First-principles data

With MACE-MPA-0+D3(BJ) (machine-learned potential), we obtain for HfZrTi6Pd8In4Sb4 [No. 5] a formation energy of -0.51 eV per atom.

Calculations on the (10-10) surface of Hf3RhPd2Al3 [P-62m] (12.4 Å film) with mBEEF yield a work function of 3.97 eV.

With r²SCAN+SOC, we obtain for the Sc3Rh4Cu(10-10) surface [No. 166] (6.4 Å slab) a density of states within about 0.2 eV of the Fermi level of 0.525 states/eV per atom.

With HSE06 hybrid DFT, we obtain for the PoGa2Se4(101) surface [No. 87] (9.7 Å slab) a mean distance to the nearest neighbour of 2.413 Å, a distance between the film's outermost nuclei of 8.779 Å and a shortest distance between two atoms of 2.301 Å.